PET-OMat-S (machine-learned potential) run on hexagonal Nb2RhAl3 in P63/mmc finished: bulk modulus = 152 GPa
DFT-PBEsol run on hexagonal HfIrIn in P-62m finished: bulk modulus = 173 GPa